Computed values

La₂ScIn₃ (space group #123) was studied in r2SCAN, where its unscreened Drude plasma frequency ħω_p equals 3.18 eV, its lowest principal unscreened plasma frequency equals 2.50 eV, its lowest plasmon excitation energy equals 11.86 eV, its plasmonic quality factor −ε1/ε2 at 633 nm equals 0.20, its absorptance averaged over the solar spectrum in the opaque limit equals 41 % and its daylight transmittance of a 10 nm film equals 24 %.
Zr₃Ni₂Cu₄ (space group #189) was studied in r2SCAN, where its unscreened Drude plasma frequency ħω_p equals 3.45 eV, its lowest principal unscreened plasma frequency equals 2.60 eV, its lowest plasmon excitation energy equals 14.49 eV, its absorptance averaged over the solar spectrum in the opaque limit equals 39 %, its daylight transmittance of a 10 nm film equals 22 % and its width of the energy range where the principal components of Re ε differ in sign equals 0.00 eV.
Within r2SCAN, TaNi₄Al₅ (space group #123) is found to have an unscreened Drude plasma frequency ħω_p of 4.84 eV, a lowest principal unscreened plasma frequency of 4.03 eV, a lowest plasmon excitation energy of 18.95 eV, a plasmonic quality factor −ε1/ε2 at 633 nm of 0.22, an absorptance averaged over the solar spectrum in the opaque limit of 40 % and a daylight transmittance of a 10 nm film of 29 %.
VNiIrGa (space group #119) was studied in r2SCAN, where its unscreened Drude plasma frequency ħω_p equals 2.91 eV, its lowest principal unscreened plasma frequency equals 2.29 eV, its lowest plasmon excitation energy equals 16.96 eV, its absorptance averaged over the solar spectrum in the opaque limit equals 43 %, its daylight transmittance of a 10 nm film equals 14 % and its width of the energy range where the principal components of Re ε differ in sign equals 0.00 eV.
Ag₄Zn₄Al (space group #139) was studied in r2SCAN, where its unscreened Drude plasma frequency ħω_p equals 7.88 eV, its lowest principal unscreened plasma frequency equals 7.18 eV, its lowest plasmon excitation energy equals 9.64 eV, its plasmonic quality factor −ε1/ε2 at 633 nm equals 1.0, its absorptance averaged over the solar spectrum in the opaque limit equals 21 % and its daylight transmittance of a 10 nm film equals 21 %.
Fe₃Zn₄ (space group #139) was studied in r2SCAN, where its unscreened Drude plasma frequency ħω_p equals 6.49 eV, its lowest principal unscreened plasma frequency equals 5.91 eV, its lowest plasmon excitation energy equals 14.12 eV, its plasmonic quality factor −ε1/ε2 at 633 nm equals 0.47, its absorptance averaged over the solar spectrum in the opaque limit equals 33 % and its daylight transmittance of a 10 nm film equals 29 %.
Within r2SCAN, Nb₇Ru (space group #139) is found to have an unscreened Drude plasma frequency ħω_p of 6.55 eV, a lowest principal unscreened plasma frequency of 5.51 eV, a lowest plasmon excitation energy of 10.80 eV, a plasmonic quality factor −ε1/ε2 at 633 nm of 0.21, an absorptance averaged over the solar spectrum in the opaque limit of 31 % and a daylight transmittance of a 10 nm film of 15 %.
FeRuPtAl (space group #216) was studied in r2SCAN, where its unscreened Drude plasma frequency ħω_p equals 4.33 eV, its lowest plasmon excitation energy equals 19.67 eV, its absorptance averaged over the solar spectrum in the opaque limit equals 47 %, its daylight transmittance of a 10 nm film equals 17 % and its mean imaginary dielectric constant ε₂ due to interband transitions at wavelengths of 800 to 2500 nm equals 17.
Within r2SCAN, Mg₃Pd₂Ga₃ (space group #63) is found to have an unscreened Drude plasma frequency ħω_p of 6.02 eV, a lowest principal unscreened plasma frequency of 4.84 eV, a lowest plasmon excitation energy of 13.67 eV, a plasmonic quality factor −ε1/ε2 at 633 nm of 1.3, an absorptance averaged over the solar spectrum in the opaque limit of 24 % and a daylight transmittance of a 10 nm film of 30 %.
YScSe₂ (space group #160) was studied in r2SCAN, where its unscreened Drude plasma frequency ħω_p equals 1.70 eV, its lowest principal unscreened plasma frequency equals 1.47 eV, its lowest plasmon excitation energy equals 17.49 eV, its plasmonic quality factor −ε1/ε2 at 633 nm equals 0.81, its absorptance averaged over the solar spectrum in the opaque limit equals 47 % and its daylight transmittance of a 10 nm film equals 58 %.
Nb₃GeB (space group #63) was studied in r2SCAN, where its unscreened Drude plasma frequency ħω_p equals 2.93 eV, its lowest principal unscreened plasma frequency equals 2.79 eV, its lowest plasmon excitation energy equals 20.25 eV, its absorptance averaged over the solar spectrum in the opaque limit equals 44 %, its daylight transmittance of a 10 nm film equals 24 % and its width of the energy range where the principal components of Re ε differ in sign equals 0.00 eV.
tungsten diboride (space group #59) was studied in r2SCAN, where its unscreened Drude plasma frequency ħω_p equals 4.49 eV, its lowest principal unscreened plasma frequency equals 4.03 eV, its absorptance averaged over the solar spectrum in the opaque limit equals 48 %, its daylight transmittance of a 10 nm film equals 24 %, its width of the energy range where the principal components of Re ε differ in sign equals 0.00 eV and its mean imaginary dielectric constant ε₂ due to interband transitions at wavelengths of 800 to 2500 nm equals 23.
Within r2SCAN+rVV10, Y₂SnTe (space group #141) is found to have an unscreened Drude plasma frequency ħω_p of 1.99 eV, a lowest plasmon excitation energy of 14.87 eV, an absorptance averaged over the solar spectrum in the opaque limit of 58 %, a daylight transmittance of a 10 nm film of 37 %, a width of the energy range where the principal components of Re ε differ in sign of 0.00 eV and a mean imaginary dielectric constant ε₂ due to interband transitions at wavelengths of 800 to 2500 nm of 16.
Within r2SCAN, Ti₃VC₂Sb₂ (space group #156) is found to have an unscreened Drude plasma frequency ħω_p of 4.23 eV, a lowest principal unscreened plasma frequency of 2.77 eV, a lowest plasmon excitation energy of 17.10 eV, a plasmonic quality factor −ε1/ε2 at 633 nm of 0.22, an absorptance averaged over the solar spectrum in the opaque limit of 43 % and a daylight transmittance of a 10 nm film of 30 %.
Within r2SCAN, YRh₂IrGa₄ (space group #166) is found to have an unscreened Drude plasma frequency ħω_p of 4.37 eV, a lowest principal unscreened plasma frequency of 2.36 eV, a lowest plasmon excitation energy of 17.70 eV, an absorptance averaged over the solar spectrum in the opaque limit of 46 %, a daylight transmittance of a 10 nm film of 28 % and a width of the energy range where the principal components of Re ε differ in sign of 0.00 eV.
Within r2SCAN, ScHf₂Al₂ (space group #127) is found to have an unscreened Drude plasma frequency ħω_p of 3.89 eV, a lowest principal unscreened plasma frequency of 2.57 eV, a lowest plasmon excitation energy of 15.96 eV, a plasmonic quality factor −ε1/ε2 at 633 nm of 0.01, an absorptance averaged over the solar spectrum in the opaque limit of 46 % and a daylight transmittance of a 10 nm film of 37 %.
Within r2SCAN, Ba₃Pb₅ (space group #63) is found to have an unscreened Drude plasma frequency ħω_p of 2.15 eV, a lowest principal unscreened plasma frequency of 1.91 eV, a lowest plasmon excitation energy of 10.02 eV, an absorptance averaged over the solar spectrum in the opaque limit of 47 %, a daylight transmittance of a 10 nm film of 22 % and a width of the energy range where the principal components of Re ε differ in sign of 0.00 eV.
Within r2SCAN, Hf2Zn2Al (space group Cmmm) is found to have an unscreened Drude plasma frequency ħω_p of 3.60 eV, a lowest principal unscreened plasma frequency of 2.91 eV, a lowest plasmon excitation energy of 16.30 eV, a plasmonic quality factor −ε1/ε2 at 633 nm of 0.06, an absorptance averaged over the solar spectrum in the opaque limit of 43 % and a daylight transmittance of a 10 nm film of 26 %.
La₃PdZn₂ (space group #123) was studied in r2SCAN, where its unscreened Drude plasma frequency ħω_p equals 3.84 eV, its lowest principal unscreened plasma frequency equals 2.79 eV, its lowest plasmon excitation energy equals 11.38 eV, its plasmonic quality factor −ε1/ε2 at 633 nm equals 0.24, its absorptance averaged over the solar spectrum in the opaque limit equals 39 % and its daylight transmittance of a 10 nm film equals 25 %.
Within r2SCAN+rVV10, ZrTa₂Se₆ (space group #12) is found to have an unscreened Drude plasma frequency ħω_p of 3.64 eV, a lowest principal unscreened plasma frequency of 1.27 eV, a lowest plasmon excitation energy of 20.18 eV, a plasmonic quality factor −ε1/ε2 at 633 nm of 0.06, an absorptance averaged over the solar spectrum in the opaque limit of 59 % and a daylight transmittance of a 10 nm film of 58 %.
Within r2SCAN, Ce₃CBi (space group #221) is found to have an unscreened Drude plasma frequency ħω_p of 3.55 eV, a lowest plasmon excitation energy of 11.40 eV, an absorptance averaged over the solar spectrum in the opaque limit of 53 %, a daylight transmittance of a 10 nm film of 44 % and a mean imaginary dielectric constant ε₂ due to interband transitions at wavelengths of 800 to 2500 nm of 24.
Within r2SCAN, ScTa₆C₃S₆ (space group #12) is found to have an unscreened Drude plasma frequency ħω_p of 3.88 eV, a lowest principal unscreened plasma frequency of 1.20 eV, a lowest plasmon excitation energy of 21.96 eV, an absorptance averaged over the solar spectrum in the opaque limit of 52 %, a daylight transmittance of a 10 nm film of 47 % and a width of the energy range where the principal components of Re ε differ in sign of 0.74 eV.
HfAuSi (space group #63) was studied in r2SCAN, where its unscreened Drude plasma frequency ħω_p equals 4.67 eV, its lowest principal unscreened plasma frequency equals 2.84 eV, its lowest plasmon excitation energy equals 14.51 eV, its absorptance averaged over the solar spectrum in the opaque limit equals 44 %, its daylight transmittance of a 10 nm film equals 21 % and its width of the energy range where the principal components of Re ε differ in sign equals 0.00 eV.
Within r2SCAN, Sc3Ir2Ga9 (space group Immm) is found to have an unscreened Drude plasma frequency ħω_p of 2.99 eV, a lowest principal unscreened plasma frequency of 2.75 eV, a lowest plasmon excitation energy of 15.45 eV, an absorptance averaged over the solar spectrum in the opaque limit of 45 %, a daylight transmittance of a 10 nm film of 16 % and a width of the energy range where the principal components of Re ε differ in sign of 0.00 eV.